Formula	Space group	System	Functional	Remark	Result
Cu$_2$NiLa (11$\bar{2}$0) surface	R3m	6.2 Å slab	DFT (PBEsol)	-	γ$_{surf}$ 1.4 J/m2
Sr2Rh4BiSb3	C222	neutral Sb vacancy (5-fold site), 30-atom cell, from the pure elements	MS-B86bl	doubtful: it includes the strain energy of another functional's geometry	formation energy E$_f$ 3.5 eV
Sr$_2$GeS$_4$	Fddd	-	hybrid DFT (HSE06)	-	ΔE$_f$ -1.5 eV per atom
YLaO$_4$	Cm	-	DFT (PBEsol)	-	ΔE$_f$ -3.0 eV per atom
CrAg$_2$Br$_6$	R$\bar{3}$	-	DFT (r2SCAN)	doubtful: the smearing may have much effect on the result	net magnetic moment μ 0.2 μ_B/atom
LuCa$_2$SbO$_6$ (11$\bar{2}$0) surface	R$\bar{3}$	5.7 Å slab	DFT (r2SCAN)	-	γ$_{surf}$ 1.3 J/m2
scheelite NbLuO$_4$ (001) surface	-	10.7 Å slab	hybrid DFT (HSE06)	-	γ$_{surf}$ 0.9 J/m2
Tl$_2$PdNaF$_6$	I4/mmm	neutral Pd interstitial (Pd$_{\mathrm{i}}$), 30-atom supercell	PBEsol+DMFT	-	largest long-lived d-shell local moment in the paramagnetic state 1.766 Bohr magnetons; highest instantaneous on-site magnetic moment of the d electrons 1.823 Bohr magnetons